We ran HSE06 on Ti5W (Amm2) and found that its theoretical energy gap is 0.00 eV. When ordered NbSe0.75S1.25 (No. 156) is calculated with HISS, the theoretical energy gap is 0.00 eV. When MoB-type tungsten monoboride (+1.5% uniaxial deformation along [100]) is calculated with WC, the theoretical energy gap is 0.00 eV. Measurements on unstrained WB (I41/amd) find a band gap of 0 eV (a metal, no gap). When SnGe2C4Si (No. 40) is calculated with HSE06, the theoretical energy gap is 2.07 eV.